At the r²SCAN level, Li3Nb4O12 (space group P1) shows a K$_0$ of 97 GPa.
At the r2SCAN+rVV10 level, ordered SrSe$_{0.75}$S$_{0.25}$ (space group No. 13) shows a K$_0$ of 48 GPa.
At the r²SCAN level, Sc$_6$Zn$_5$Si (space group No. 65) shows a K$_0$ of 85 GPa.
At the r²SCAN level, SrCa$_2$O$_3$ (space group No. 164) shows a K$_0$ of 108 GPa.
At the r²SCAN level, Y3AlN (space group Pm-3m) shows a K$_0$ of 93 GPa.
According to r²SCAN, ordered Hf$_{0.8}$Ti$_{0.2}$N (space group No. 87) has a K$_0$ of 271 GPa.
According to r2SCAN+rVV10, Rb$_2$LiDyBr$_6$ (space group No. 225) has a K$_0$ of 23 GPa.
According to r²SCAN, YFeAl$_4$ (space group No. 51) has a K$_0$ of 93 GPa.
At the r2SCAN+rVV10 level, C$_7$H$_7$MgNO$_6$ (space group No. 15) shows a K$_0$ of 34 GPa.
According to r²SCAN, La$_2$CoNiSi$_4$ (space group No. 38) has a K$_0$ of 111 GPa.
At the r²SCAN level, Sr2GeSi (space group Amm2) shows a K$_0$ of 44 GPa.
At the r2SCAN+rVV10 level, C$_8$H$_{24}$Cl$_2$CuN$_4$O$_8$ (space group No. 2) shows a K$_0$ of 16 GPa.